Calculated properties

Formula  Symmetry  System  Method  Remark  Result  lab value
PdTa2S3Se3  Cm, #8  -  r²SCAN+D3(BJ)  -  density of electronic states g(E) within roughly 0.4 eV on either side of the Fermi level 0.130 states/eV per atom  -
RuCo2AgAl4  R-3m  -  PW91  -  density of electronic states g(E) within roughly 0.4 eV on either side of the Fermi level 0.481 states/eV per atom; spin polarisation near the Fermi level -10.33 %; largest local spin magnetic moment μ_spin 0.540 Bohr magnetons  -
In2GaAsSb2 (010) surface  Imm2, #44  d_slab = 19.9 Å  HSE06+D3(BJ)  -  VBM depth below vacuum 4.91 eV  -
YScCl6  R3, #146  nanosheet, layer number N = 1  PBE+D3(BJ)  -  VBM depth below vacuum 8.23 eV  -
WTi4C5  R-3m, #166  Nb-for-Ti substitution (site 2 of 2), doped with 8.33% niobium  r2SCAN  -  density of electronic states g(E) within roughly 0.4 eV on either side of the Fermi level 0.244 states/eV per atom  -
ordered Mg0.5Zn0.5O  R-3m, #166  neutral missing O atom, 28-atom supercell  AM05  -  computed largest eigenvalue gap in the neighborhood of the Fermi level 2.566 eV; computed gap between the highest occupied and lowest unoccupied levels 2.566 eV  Mg0.5Zn0.5O (alloy): band gap = 4.5 eV (film, metastable solid solution)
β-SiC  -  neutral antisite Si on the C sublattice, 54-atom supercell  PBE  -  computed largest eigenvalue gap in the neighborhood of the Fermi level 0.620 eV; computed gap between the highest occupied and lowest unoccupied levels 0.620 eV  undoped SiC (3C, F-43m): band gap = 2.39 eV
Ti3MoSi2C6 (100) surface  C2, #5  d_slab = 14.5 Å  r2SCAN  -  surface formation energy 1.53 J m-2  -
ilmenite-type MgGeO3 (11-20) surface  -  d_slab = 9.9 Å  LDA  -  electron affinity 4.64 eV  -
MgGeN2  P3m1, #156  O-for-N substitution (next to 1 Ge), (0001) biaxial strain ε∥ = +1.6% (ordered-cell indexing), 1 of 18 sublattice sites  PBEsol  -  unit-cell edge length a 3.260 Å; cell parameter along the c axis 5.313 Å; average nearest-neighbor distance at the doped site 1.841 Å; relative variation of the volume per atom -0.246 %  -
Fe3Co3Ni2Pd  P31m, #157  -  EAM (force field)  -  G_VRH 48.68 GPa; Young's modulus (Voigt–Reuss–Hill average) 131.8 GPa; highest zone-center phonon frequency of the computed cell 265.1 cm⁻¹; formation energy referenced to the P3m1 phases of FeCoPd and FeCoNi 6.880 meV per atom  -
marcasite FeTe2  Pnnm, #58  As-for-Te substitution, on 1 of 16 sublattice sites  PBEsol  -  density of electronic states g(E) within roughly 0.4 eV on either side of the Fermi level 0.363 states/eV per atom  -
MgZnSSe  P3m1  -  SevenNet-0 (machine-learned potential)  -  G_VRH 21.17 GPa; Young's modulus (Voigt–Reuss–Hill average) 56.16 GPa; single-crystal elastic constant C11 83.88 GPa; single-crystal elastic constant C12 40.92 GPa; single-crystal elastic constant C13 36.40 GPa; single-crystal elastic constant C33 89.47 GPa  -
HfGeSn2O8  Immm, #71  -  PW91  -  orientationally averaged effective hole mass (harmonic average) 1.708 m₀; highest zone-center phonon frequency of the computed cell 776.0 cm⁻¹  -
ZrGa3  -  (100) film, about 10 Å thick, with Al for the outermost Ga  PBEsol  -  nearest-neighbor distance averaged over all atoms 2.732 Å; out-of-plane distance between the outermost atoms 7.902 Å; distance from a substituent to the closest unsubstituted atom of the slab 2.700 Å  -
Ga2AlP2As  P3m1  neutral As vacancy, 24-atom cell  r2SCAN  -  total spin moment per cell 0.999 Bohr magnetons; largest local spin magnetic moment μ_spin 0.133 Bohr magnetons  -
cubic Cs2ZrI6  -  Ti-for-Zr substitution, on 1 of 4 sublattice sites  PBEsol  -  substitution energy 1.13 eV  -
LiMn2Se4  I41/amd, #141  neutral missing Li atom, 28-atom supercell  PBE  doubtful  density of electronic states g(E) within roughly 0.4 eV on either side of the Fermi level 0.454 states/eV per atom; spin polarisation near the Fermi level 35.87 %  -
Al2Ga2PSb3  Amm2  -  PBEsol  -  polycrystalline longitudinal sound velocity 4.699 km s⁻¹; polycrystalline transverse sound velocity 2.660 km s⁻¹; θD from the mean sound velocity 295.0 K  -
InGa2AlO6  R3, #146  Sn-for-In substitution, on 1 of 4 sublattice sites  PET-OMat-S+D3(BJ) (machine-learned potential)  -  substitution energy 0.87 eV  -
NaBi  -  (110)-oriented film, slab thickness ca. 12 Å, Miller indices {100} in the underlying cubic lattice, Ag substitution at the outermost Na positions  PBEsol  -  work function φ 4.49 eV  -
Hf2CN (11-20) surface  R-3m, #166  d_slab = 9.7 Å  PBEsol  -  surface formation energy 3.57 J m-2  -
ordered FeSn0.5Si0.5  P-6m2, #187  -  PBEsol  -  atomic volume 14.5 Å³/atom  -
ε-TaN (10-10) surface  P-62m, #189  d_slab = 6.0 Å  r2SCAN  -  density of electronic states g(E) within roughly 0.2 eV on either side of the Fermi level 0.378 states/eV per atom  -
CsCd4As3  R-3m  -  r2SCAN  -  unit-cell edge length a 4.516 Å; cell parameter along the c axis 38.50 Å  -
BiSbTe3  P2/m, #10  -  r²SCAN+D4  doubtful: it includes the strain energy of another functional's geometry  E_f -0.20 eV/atom  -
In2GaAlAsN3  Pm  -  MACE-MPA-0 (machine-learned potential)  -  formation energy referenced to the Pm phases of In2GaAlN4 and In2GaAlAs4 83.08 meV per atom  -
SrRuO3  Pnma  (100) surface, 8.2 Å film  MACE-MPA-0 (machine-learned potential)  -  surface formation energy 1.15 J m-2  -
RuCu2Al6  P-3m1, #164  neutral antisite Al on the Ru sublattice, 36-atom supercell  SCAN  -  density of electronic states g(E) within roughly 0.4 eV on either side of the Fermi level 0.325 states/eV per atom  -
cubic SrF2 (111) surface  -  d_slab = 16.9 Å  PBEsol+D3(BJ)  -  VBM depth below vacuum 7.71 eV  SrF2 (Fm-3m): ionisation energy = 10.96 eV (printed as work function, Fermi energy plus half the gap)
CdSnS3 (11-20) surface  R-3, #148  d_slab = 9.9 Å  PBEsol  -  electron affinity 5.15 eV  -
BiSb (010) surface  P21/m, #11  d_slab = 4.5 Å  PBE  -  surface formation energy 0.23 J m-2  -